First-principles data

Within rev-vdW-DF2, the reaction TaCl5* → TaCl4* + Cl* on Al-terminated Al3Ta(110) (remark: the program warned about an electronic state) is found to have a Ta–Cl distance in the transition state, breaking bond of 3.08 Å, a ν_imag of the transition state (magnitude, slab frozen) of 59 cm-1, a transition-state net Bader charge of the adsorbate of -2.20 e and a ΔE_ZPE‡ for the forward reaction of -0.01 eV.
Within rev-vdW-DF2, the step Ta(CH3)3Cl2* + H* → Ta(CH3)3Cl* + HCl* on TaSi2(10-12) with Si termination is found to have a Ta–Cl distance in the transition state, breaking bond of 2.95 Å, a Cl-H bond length in the transition state (forming bond) of 1.46 Å, a ν_imag of the transition state (magnitude, slab frozen) of 105 cm-1, a transition-state net Bader charge of the adsorbate of -0.74 e and a ΔE_ZPE‡ for the forward reaction of -0.07 eV.